Simulation summary

LDA run on ordered In₀.₇₅Ga₀.₂₅Te₀.₂₅Se₀.₇₅ (space group P3m1), Si_Ga center, substituted fraction x = 1/4 finished: computed gap between filled and empty levels = 0.000 eV
SevenNet-l3i5 (machine-learned potential) run on HfO₂(100) slab (space group Pca2₁), 10.5 Å thick film finished: surface energy = 1.09 J/m2
PBEsol run on RuCoNa₂O₄(010) slab (space group C2/m), 6.1 Å thick film (remark: doubtful: it includes the strain energy of another functional's geometry) finished: surface energy = 1.38 J/m2
r2SCAN run on GaB₂N₃ (space group Imm2), S_N center (3-fold site), substituted fraction x = 1/15 finished: substitution energy = 4.75 eV
PBEsol run on CdZnO2 (space group P3m1), Ag substituting for Cd, 1 in 9 finished: substitution energy = 2.67 eV
r2SCAN run on ordered AlP₀.₅As₀.₅(112̄0) slab (space group R3m), 5.9 Å thick film finished: ionization energy = 5.67 eV
r2SCAN run on Sn₈AuPd (space group C222) finished: volume = 24.8 Å³/atom
PBEsol run on VTiO₄ (space group Pc) finished: density of states within about 0.4 eV of the Fermi level = 0.371 states/eV per atom, spin polarisation near the Fermi level = 82.87 %, largest spin moment on one atom = 0.713 μB
PBE run on Al₂GaAs₃(112̄0) slab (space group P3m1), 8.0 Å thick film finished: computed band gap = 1.06 eV
r2SCAN run on Al₂B₄P₅N (space group C222) finished: hole mass (harmonic mean over directions) = 0.404 m_e, energy of mixing from AlB2N3 and AlB2P3 in the I-4m2 structure = 287.6 meV/atom
PBE run on NiTiSi₂ (space group P4/mmm), Pd_Ni center, dopant: Pd, 12.5% finished: density of states within about 0.4 eV of the Fermi level = 0.493 states/eV per atom
r2SCAN+rVV10 run on fluorite-type CoSi₂ finished: density of states within about 0.4 eV of the Fermi level = 0.328 states/eV per atom
GFN1-xTB (tight binding) run on MoNbSe₄ (space group P6̄m2), W_Mo center, substituted fraction x = 1/4 (remark: doubtful: it relaxed to a cell whose proportions differ from the given one's by over 8%) finished: density of states within about 0.4 eV of the Fermi level = 0.550 states/eV per atom
PBEsol run on Al₃PAsSb (space group Cm), Al_Sb× center, vs. pure elements, 54 atoms/cell finished: formation energy = 2.34 eV
LDA run on osbornite (TiN), W_Ti center, substituted fraction x = 1/16 finished: density of states within about 0.4 eV of the Fermi level = 0.423 states/eV per atom
r2SCAN+rVV10 run on WNbS₂Te₂ (space group P6̄m2) finished: density of states within about 0.4 eV of the Fermi level = 0.504 states/eV per atom
PBEsol run on Ru2N (space group R-3m), (11-20) surface, 6.8 Å film finished: mean distance to the nearest neighbour = 2.021 Å, distance between the film's outermost nuclei = 5.459 Å, shortest distance between two atoms = 1.941 Å
LDA run on LaCu2InO4 (space group C2/m), (010) surface, 5.5 Å film finished: ionization energy = 4.34 eV
PBEsol run on Mg3ZnTe4 (space group P-43m), I substituting for Te, 1 in 16 (remark: doubtful) finished: substitution energy = 0.82 eV
PBE run on Be2Cr (space group P63/mmc) (remark: doubtful) finished: lattice constant a = 4.203 Å, lattice constant c = 6.893 Å; vs observed: a = 4.24, c = 6.92 Å (MgZn2 type (C14))
LDA run on PbBr2 (space group Pnma), sheet, 1 layer finished: cleavage energy = 0.12 J/m2
PBE run on Ga₃BAs₄ (space group P4̄3m), As_B× center, 32 atoms per supercell finished: computed widest gap near the Fermi level = 0.641 eV, computed gap between filled and empty levels = 0.641 eV
PBE run on PtZrGe₂ (space group Pmn2₁) finished: density of states within about 0.2 eV of the Fermi level = 0.408 states/eV per atom
r2SCAN run on InAl2AsSb2 (space group Cm) finished: shortest distance between two atoms = 2.465 Å
HSE06 run on ordered Ge₁.₅Si₁.₅N₄ (space group Pm), V_N× center (site 5 of 8), 28 atoms per supercell (remark: doubtful) finished: net spin moment of the cell = 0.012 μB, largest spin moment on one atom = 0.001 μB
MACE-MPA-0 (machine-learned potential) run on Mg₂Cd₄S₃Se₃ (space group P3̄m1), As_S center (next to 6 Mg), substituted fraction x = 1/9 finished: substitution energy = 1.97 eV
vdW-DF-cx run on ordered W₀.₅Mo₀.₅S₂ (space group R3m), V_Mo× center, 24 atoms per supercell (remark: doubtful: the moment doesn't fit the electron count, so bands are partly filled on this k-mesh) finished: net spin moment of the cell = 1.835 μB, largest spin moment on one atom = 0.252 μB
LAK run on AuGa2 (space group I4/mcm) finished: density of states within about 0.4 eV of the Fermi level = 0.315 states/eV per atom
r2SCAN+rVV10 run on 2H-SiC (space group P63mc), (10-10) surface, 13.4 Å film, hydrogen-capped finished: electron affinity = 2.16 eV
PBE run on ordered CoGe₀.₅Si₀.₅(001) slab (space group P2₁), 4.5 Å thick film (remark: doubtful: it includes the strain energy of another functional's geometry) finished: surface energy = 1.73 J/m2
r2SCAN run on cubic Cu₅Lu, V_Cu× center (6-fold site), 24-atom cell, Cu-rich growth conditions finished: formation energy = 1.07 eV
LDA run on VWNb₂O₈ (space group P2/m), Se_O center (next to 2 Nb and 1 W), substituted fraction x = 1/16 finished: substitution energy = 6.15 eV